First-principles data

r2SCAN meta-GGA predicts that orthorhombic Ag1 Cs2 Sb1 (Cmcm, orthorhombic) has a volume of 42.5 Å³/atom.
DFT (PBE) predicts that rhombohedral Cd1 Cr1 F6 (R-3, rhombohedral) has a net moment of 0.25 μB/atom.
DFT (PBE) gives CsBaSbSe4 (P21/m) a volume of 39.2 Å³/atom.
r2SCAN meta-GGA predicts that cubic Mn1 N1 V3 (Pm-3m, cubic) has a density of 6.04 g/cm³, an energy above competing phases of 161 meV/atom, a cohesive energy of 4.99 eV/atom and a states at Fermi level of 0.69 per eV per atom.
r2SCAN+U+rVV10 gives monoclinic Cl12 Mn3 W2 (Cm, monoclinic) a density of 3.75 g/cm³ and an energy above competing phases of 39 meV/atom.
r2SCAN+rVV10 predicts that orthorhombic Cl6 K1 Li1 W1 (Pmmm, orthorhombic) has a largest atomic moment of 1.08 μB, a magnetisation of 0.00 T and a lead of parallel spins over the best other order of -99 meV per magnetic atom.
r2SCAN+rVV10 predicts that tetragonal Ag1 Al2 Li1 Te4 (I-4, tetragonal) has a net moment of 0.00 μB/atom.
DFT (PBE) gives tetragonal As2 La1 Li2 (I4/mmm, tetragonal) a volume of 19.9 Å³/atom.